Calculated properties

Task: estimate the r2SCAN result for orthorhombic MgOsO₄ (Cmmm).
Answer: electric field gradient Vzz at Os -8.78 ×10²¹ V/m² and EFG asymmetry parameter η at the Os site 0.22

Task: estimate the r2SCAN result for PtZnSn (Pnma).
Answer: electric field gradient Vzz at Pt 8.65 ×10²¹ V/m² and EFG asymmetry parameter η at the Pt site 0.37

Task: estimate the HSE06+SOC result for hole carriers in 6H-zinc monosulfide (P6₃mc).
Answer: S (300 K, doping 1e+18 cm⁻³) 547 μV/K, S (300 K, doping 1e+19 cm⁻³) 352 μV/K and S (300 K, doping 1e+21 cm⁻³) 58 μV/K

Task: estimate the r2SCAN with HSE06 band edges result for fluorine at the oxygen position (F_O) in monoclinic yttrium orthoniobate (Wyckoff position 8f (0.16, 0.29, 0.66), at the chemical potential limit most favorable to the defect) (remark: further charges may be stable).
Answer: defect formation energy E^f for a mid-gap Fermi level -0.60 eV

Task: estimate the r2SCAN+rVV10 result for the Sb(0001)–NaF(110) (rock salt type) interface.
Answer: interlayer distance at the interface 2.84 Å

Q: What does r2SCAN+rVV10 with HSE06 band edges give for the cubic Ni(110)/rhombohedral GeTe(11-20) interface (remark: this method failed a lab check: a barrier's change between two metals on one substrate)?
A: The p-type SBH is 0.25 eV.

Task: estimate the r2SCAN+SOC result for YCrF6 (C2/m).
Answer: orbital contribution to the Cr magnetic moment with spins oriented along [1 0 −0.70] -0.025 μB

Task: estimate the r2SCAN with HSE06 band edges result for interstitial B in PKU-5 (Al4B6O15) (remark: further charges may be stable).
Answer: (2-/-) CTL above the VBM 6.97 eV, (2-/-) CTL below the CBM 0.79 eV, (3-/2-) CTL above the VBM 7.21 eV and (3-/2-) CTL below the CBM 0.55 eV

Q: What does r2SCAN give for the 193Ir Mössbauer spectrum of ZrRhIrIn (I-4m2)?
A: The quadrupolar splitting for Ir is 0.72 mm/s, the electric field gradient Vzz at Ir is 4.68 ×10²¹ V/m² and the EFG asymmetry parameter η at the Ir site is 0.00.

Q: What does r2SCAN give for CaAg6F12 (P-1)?
A: The average volume per atom is 15 Å³/atom.

Q: What does r2SCAN give for tetragonal In₅Sn₃ (P4/mmm)?
A: The E_hull is 98 meV atom⁻¹.

Task: estimate the r2SCAN+rVV10 with HSE06 band edges result for the rhombohedral Bi₂GeTe₄(0001)/cubic BaS(100) interface (remark: this method missed its lab check).
Answer: valence band offset (film relative to the substrate) 0.27 eV and conduction band offset (film relative to the substrate) -2.68 eV

Q: What does r2SCAN+rVV10 shifted to the HSE06 gap give for monoclinic LiAu₂F₈ (C2/m)?
A: The index of refraction at 589 nm is 1.20.

Task: estimate the HSE06 result for Mg on Al's site next to Si on Al's site in rhombohedral LaAlO3 (R-3c) (remark: a level of Mg_Al–Si_Al may be missing).
Answer: binding energy of the complex (Mg_Al• + Si_Al• -> (Mg_Al–Si_Al)••, positive if bound) 0.10 eV, binding energy of the complex (Mg_Al× + Si_Al• -> (Mg_Al–Si_Al)•, positive if bound) 0.19 eV and binding energy of the complex (Mg_Al′ + Si_Al• -> (Mg_Al–Si_Al)×, positive if bound) 0.29 eV

Task: estimate the r2SCAN with HSE06 band edges result for niobium at the zirconium position (Nb_Zr) in monoclinic ZrSi₂O₆ (C2/c) (under the most favorable growth conditions for the defect).
Answer: formation energy at the VBM for charge state +1 -3.85 eV, formation energy at the VBM for charge state 0 0.35 eV, formation energy at the VBM for charge state -1 5.94 eV, formation energy at the VBM for charge state -2 12.28 eV and formation energy at the VBM for charge state -3 19.47 eV

Q: What does r2SCAN give for monoclinic K₂PuAs₂O₆ (C2/m)?
A: The calculated band gap including spin-orbit coupling is 0.99 eV.

Task: estimate the r2SCAN result for tetragonal Ca₈Mn₅Ti₃O₂₄ (P4/mmm).
Answer: magnetic transition temperature from mean-field theory (MFT) 220 K

Task: estimate the r2SCAN result for triclinic AgSn₄(PO₄)₆ (P-1) (300 K).
Answer: lattice contribution to the thermal conductivity 1.7 W m-1 K-1, lattice thermal conductivity without isotope scattering 1.7 W m-1 K-1, polycrystalline lattice thermal conductivity (100 nm grain size) 1.5 W m-1 K-1, lattice contribution to the thermal diffusivity 0.84 mm²/s and anharmonic phonon line width in % of frequency (heat-capacity-weighted average) 2.5

Q: What does r2SCAN with HSE06 band edges give for La on Ba's site in Ba2Ti4O9F2 (C2/m) (in the growth that favours it most) (remark: further charges may be stable)?
A: The defect formation energy E^f for a mid-gap Fermi level is -1.33 eV.

Q: What does r2SCAN give for tetragonal BaIrSnGe₂ (I4mm)?
A: The electric field gradient Vzz at Ir is 1.54 ×10²¹ V/m² and the EFG asymmetry parameter η at the Ir site is 0.00.

Measurements on SiC (4H, P63mc) find a defect level below the conduction band of 54 meV (for P, donor, shallower of two levels).
Q: What does DD-RSH-CAM give for phosphorus at the carbon position (P_C) in zinc-blende carborundum (remark: further charges may be stable)?
A: The (0/+) CTL above the VBM is 2.41 eV.

Q: What does r2SCAN+rVV10 with HSE06 band edges give for Pm-3m ScF3(110) on P41212 SiO2(100)?
A: The valence band offset (film relative to the substrate) is -1.69 eV and the conduction band offset (film relative to the substrate) is -0.46 eV.

Q: What does r2SCAN+rVV10 give for P63/mcm Ta5N6(0001) on P21/c La2Si2O7(001)?
A: The interfacial dipole shift is -1.75 eV.

Task: estimate the r2SCAN result for tetragonal AgBiMo₂O₈ (I-4).
Answer: rms thermal displacement of Ag atoms parallel to c at 298 K 0.103 Å, r.m.s. amplitude of thermal vibration of Ag transverse to the c-axis at T = 298 K 0.115 Å, rms thermal displacement of Bi atoms parallel to c at 298 K 0.107 Å, r.m.s. amplitude of thermal vibration of Bi transverse to the c-axis at T = 298 K 0.096 Å, rms thermal displacement of Mo atoms parallel to c at 298 K 0.095 Å and r.m.s. amplitude of thermal vibration of Mo transverse to the c-axis at T = 298 K 0.080 Å

Q: What does HSE06+SOC give for trigonal BaSi2 (P-3m1)?
A: The undoped Seebeck coefficient at room temperature is -1 μV/K, the undoped Seebeck coefficient at 600 K is -4 μV/K and the undoped Seebeck coefficient at 900 K is -7 μV/K.

Task: estimate the r2SCAN result for Ca3Pt6Si2 (Im-3m).
Answer: Pt 5d orbital occupancy per atom 9.1, occupied Pt 5d band center relative to the Fermi level -3.72 eV, Si 3p orbital occupancy per atom 3.0 and occupied Si 3p band center relative to the Fermi level -4.63 eV

Task: estimate the r2SCAN result for SrLa2Ru (R-3m).
Answer: DOS at EF 0.51 per eV per atom and bare electronic specific heat coefficient γ 4.80 mJ/(mol K²)

Q: What does r2SCAN give for cubic Co₅FeS₈ (F-43m)?
A: The magnetic exchange stiffness (Aex) is 1.9 pJ/m.

Task: estimate the r2SCAN+rVV10 shifted to the HSE06 gap result for monoclinic Rb₄GaBr₇ (C2).
Answer: photon energy at which the direct absorption coefficient reaches 10 μm⁻¹ 4.26 eV

Q: What does r2SCAN give for the 197Au Mössbauer spectrum of Ca2AuGeSi2 (Fmmm)?
A: The quadrupolar splitting for Au is 3.65 mm/s, the electric field gradient Vzz at Au is 33.7 ×10²¹ V/m² and the EFG asymmetry parameter η at the Au site is 0.35.

Q: What does r2SCAN+rVV10 give for Fm-3m ZrO2(110) on Pnma LaYO3(001)?
A: The interfacial dipole shift is 0.61 eV.

Q: What does r2SCAN+rVV10 give for orthorhombic Ca₅P₃ (Pnma)?
A: The average volume per atom is 25 Å³/atom.